| compound | space group | functional | calculated smallest direct gap [eV] |
|---|---|---|---|
| BeMgSe2 | No. 122 | CAM-B3LYP | 6.522 |
| CdZn2Hg3Se3Te3 | No. 8 | HSE06 hybrid DFT | 0.436 |